Simulation summary

Co3Ge2SiTi3 (P3, #143), neutral missing Ti atom (v_Ti), periodic cell with 27 atoms | PBEsol | mean outward displacement of first-shell atoms from the defect site: -0.026 Å | maximum host-atom displacement: 0.513 Å
AlO4P (I-4, #82), neutral missing Al atom (v_Al), (001)-oriented, in-plane biaxial strain of -1%, supercell size 30 atoms | PBEsol | mean outward displacement of first-shell atoms from the defect site: -0.060 Å | maximum host-atom displacement: 0.407 Å
TeSe5 (P1), neutral Se-on-Te antisite, 30-atom cell | PBE | mean outward displacement of first-shell atoms from the defect site: -0.067 Å | maximum host-atom displacement: 0.083 Å
YLuSi2O7 (C2), neutral Si vacancy, 33-atom cell | PBEsol | mean outward displacement of first-shell atoms from the defect site: 0.177 Å | maximum host-atom displacement: 0.640 Å
ordered W0.5Mo0.5Ge0.5Si1.5 (P4mm, #99), neutral missing Ge atom (v_Ge), periodic cell with 24 atoms | PBEsol | mean outward displacement of first-shell atoms from the defect site: -0.052 Å | maximum host-atom displacement: 0.150 Å
ordered In0.75Ga0.25N (P-43m, #215), neutral Ga antisite on the In site (Ga_In), periodic cell with 32 atoms | PBEsol | mean outward displacement of first-shell atoms from the defect site: -0.161 Å | maximum host-atom displacement: 0.161 Å
In2Al3As5 (Cm), neutral As vacancy (next to 4 Al), 30-atom cell | PBEsol | mean outward displacement of first-shell atoms from the defect site: -0.173 Å | maximum host-atom displacement: 0.499 Å
ordered W0.5Mo0.5Se1.25Te0.75 (P3m1, #156), neutral Mo antisite on the W site (Mo_W) (next to 6 Se), periodic cell with 36 atoms | rev-vdW-DF2 | mean outward displacement of first-shell atoms from the defect site: 0.000 Å | maximum host-atom displacement: 0.005 Å